First-principles data

compound  system  theory  remark  result
bare TiN(100) surface  reaction [C4H9O3P]H* + Hf(NMe2)4 → [C4H9O3P]Hf(NMe2)3* + HNMe2 (Hf(NMe2)4 = tetrakis(dimethylamido)hafnium) at a full inhibitor layer of butylphosphonic acid (bound by BuPO3H2 → PC4H10O3* + ½ H2; 5.6 per nm²), 1.78 nm² cell, gas at 10 Pa  transition-state theory on optB88-vdW//r²SCAN+rVV10  not checked against measurements; from a constrained structure, not a true saddle; with estimated vibrations  log10 of the probability of reaction per gas-surface collision at 250 °C -70.8
SrTiO₃ perovskite with 2 N on O sites and 1 oxygen vacancy per 4 f.u.  lowest arrangement found, stress-free, space group P1, pseudocubic axes a ≤ b ≤ c, single domain at 0 K and fixed strain  DFT (PBEsol)  the same calculation in r2SCAN+rVV10 missed its lab check; the cell is polar, so this may be a frozen ferroelectric's response; omits the quantum motion that keeps real SrTiO3 non-polar  mean zero-frequency dielectric permittivity ε(0) 71.2; static k-value in the a direction 67.7; static dielectric tensor component εbb 61.6; static permittivity εc 84.3
P-doped Ge (Fd-3m, 8.1×10²⁰ cm⁻³, 1.85 at.% substitutional P)  periodic array of neutral dopants, at the undoped r2SCAN lattice, no spin-orbit coupling, conduction band edge taken at L  r2SCAN meta-GGA  not checked against measurements  doping-induced shift of the lowest level of the split conduction band edge -0.138 eV; CB-edge spectral weight in the lowest split level 90 %; shift of the second-lowest split CBM level upon doping 0.478 eV; fraction of conduction-band-edge spectral weight in the second lowest of the split levels 9 %
MeSH adsorbed on bare NiAl(110)  coverage 1.08 per nm², intact  r²SCAN+rVV10  this method missed its lab check  adsorbate binding energy Eb (more negative = stronger binding) -0.77 eV